Crystal & Case & Theory & Remark & Average initial-state O 1s BE shift vs. the same atoms in the defect-free cell [eV] \\
\hline
amorphous Ga-Zn oxide (Ga:Zn = 1:5) & 12 O atoms (those within 4 Å of the defect) at an O vacancy holding one H (charge -1; as H on metal; the missing O was bonded to 1 Ga and 3 Zn; nearest metals Ga at 1.7 Å, Zn at 1.8 Å, Zn at 2.3 Å, Zn at 2.6 Å and Zn at 3.1 Å) & r2SCAN & not checked against measurements; a learned potential made the glass; it may ionize in a larger cell; metals trap two of the electrons, and in HSE06 such forms are almost never as stable as charge +1; without the cell's charged background, about 0.2 eV higher per unit of positive charge & -0.16 \\
amorphous ternary oxide containing gallium and zinc in a mole ratio of 1 to 2 & 12 O atoms (those within 4 Å of the defect) at an O vacancy (charge 0; the missing O was bonded to 2 Ga and 1 Zn; nearest metals Zn at 1.5 Å, Ga at 1.9 Å, Ga at 2.4 Å, Ga at 2.9 Å and Zn at 3.2 Å) & r2SCAN & not checked against measurements; a learned potential made the glass; includes a lasting rearrangement of the glass & -0.07 \\
amorphous ternary oxide containing gallium and zinc in a mole ratio of 5 to 1 & 10 O atoms (those within 4 Å of the defect) at an O vacancy holding one H (charge +1; as H on metal; the missing O was bonded to 2 Ga and 1 Zn; nearest metals Ga at 1.7 Å, Zn at 2.0 Å, Ga at 2.5 Å, Ga at 2.8 Å and Ga at 3.2 Å) & r2SCAN & not checked against measurements; a learned potential made the glass; without the cell's charged background, about 0.2 eV higher per unit of positive charge & 0.14 \\